First-principles data

compound; space group; theory; states at the Fermi level [per eV per atom]
Tb3FeB7; Cmcm; r2SCAN; 0.18
In3SbTe2; I4/mmm; r2SCAN+rVV10; 0.29